[HSE] SrZn2As2 (#164), (10-12) slab, top layer As, then Zn, from the bulk band edges: ionization potential = 4.46 eV
[r²SCAN+rVV10] CuCd2GaTe4 (#121), (110) slab, top layer CuGaTe2, then Cd2Te2 and, on the other side, top layer Cd2Te2, then CuGaTe2: average surface energy of the two slab faces = 0.42 J/m2, mean tensile surface stress τ (in-plane average) = 0.4 N/m
[r²SCAN+rVV10] K2SnCl6 (P21/c), (011) surface, ending in KCl over 4 Cl: tensile surface stress τ averaged over in-plane directions = 0.0 N/m
[r²SCAN with HSE06 band edges] zinc-blende GaAs (F-43m), interstitial Cr, in the growth that favours it most (remark: further charges may be stable): defect formation energy E^f for a mid-gap Fermi level = 2.14 eV